Calculated properties

| Crystal | System | Theory | Remark | Result |
|---|---|---|---|---|
| non-crystalline Al28.57Mg14.29O57.14 (at.%) | substitutional niobium on the aluminum site, mean over sites | HSE06 hybrid DFT | this method missed its lab check; a learned potential made the glass | vertical level position in the gap measured from EV, charge change -1 to 0 3.25 eV; vertical trap depth below the conduction band edge for q = -1 → 0 1.92 eV |
| amorphous Si72Ca17Y11 oxide | - | r2SCAN+rVV10 | a learned potential made the glass; this method failed its lab check; its conductivities tend to be low | vibrational thermal conductivity at 600 K in the Allen–Feldman model 0.930 W/(m K) |
| non-crystalline (SiO2)0.7(ZnO)0.3 | - | r2SCAN+rVV10 | a learned potential made the glass; this method failed its lab check; its conductivities tend to be low | vibrational thermal conductivity at 100 K in the Allen–Feldman model 0.389 W/(m K); vibrational thermal conductivity at 150 K in the Allen–Feldman model 0.515 W/(m K); vibrational thermal conductivity at 200 K in the Allen–Feldman model 0.602 W/(m K); vibrational thermal conductivity at 250 K in the Allen–Feldman model 0.665 W/(m K); vibrational thermal conductivity at 400 K in the Allen–Feldman model 0.779 W/(m K); vibrational thermal conductivity at 500 K in the Allen–Feldman model 0.822 W/(m K) |
| amorphous Hf62Al23Si15 oxide | - | r2SCAN+rVV10 | a learned potential made the glass | density 7.177 g/cm^3; elastic modulus (E) 132.723 GPa; mean cationic coordination number ⟨CN⟩ 5.495; average bond length 1.992 angstrom; energy of formation -3.486 eV atom⁻¹ |
| non-crystalline (Al2O3)0.651(B2O3)0.183(SiO2)0.165 | - | r2SCAN meta-GGA | a learned potential made the glass | total dielectric constant (electronic + ionic) 6.944 |
| non-crystalline Ge39Se53S8 (at.%) | - | r2SCAN+rVV10 | a learned potential made the glass | average Ge Born effective charge Z* 2.33 e; average S Born effective charge Z* -1.74 e; average Se Born effective charge Z* -1.45 e |
| non-crystalline (ZnO)0.72(GeO2)0.28 | - | r2SCAN+rVV10 | a learned potential made the glass | constant-volume specific heat (harmonic approximation, 500 K) 0.580 kJ/(kg K); constant-volume specific heat (harmonic approximation, 600 K) 0.598 kJ/(kg K) |
| amorphous Si53Ba36Al11 oxide | - | r2SCAN meta-GGA | a learned potential made the glass | total dielectric constant (electronic + ionic) 9.211 |